DFT results

Q: What does PET-OMat (a learned potential that was trained on PBE), at its own relaxed structure and not DFT's give for CeIr2 (Fd-3m)?
A: The cell volume per atom is 18.4 Å³/atom.